r2SCAN run on Sc₆PtCu₂ in No. 71 finished: total m_s (with SOC) = 0.46 μB per formula unit
r2SCAN run on Hf₄Co₇Ge₆ in No. 229 finished: total m_s (with SOC) = 0.97 μB per formula unit
r2SCAN+rVV10 run on Y₄CSb₂ in No. 139 finished: total m_s (with SOC) = 0.80 μB per formula unit
r2SCAN+U run on K₄NaPu₃O₁₂ in No. 12 finished: total m_s (with SOC) = 2.74 μB per formula unit
r2SCAN run on Y3NiAu in C2/m finished: total m_s (with SOC) = 0.25 μB per formula unit
r2SCAN run on CaY3Ir in P21/m finished: total m_s (with SOC) = 0.49 μB per formula unit
r2SCAN run on Y₃Au in No. 62 finished: total m_s (with SOC) = 0.58 μB per formula unit
r2SCAN run on La₃Sn₂ in No. 127 finished: total m_s (with SOC) = 0.88 μB per formula unit
r2SCAN run on Ba₈Au₂Ga in No. 8 finished: total m_s (with SOC) = 0.51 μB per formula unit
r2SCAN run on Ni₆AuZnN₂ in No. 225 finished: total m_s (with SOC) = 0.29 μB per formula unit
r2SCAN+rVV10 run on Y₆ZnBi₂ in No. 189 finished: total m_s (with SOC) = 6.12 μB per formula unit
r2SCAN+rVV10 run on Ba₆IrBi₂ in No. 14 finished: total m_s (with SOC) = 0.94 μB per formula unit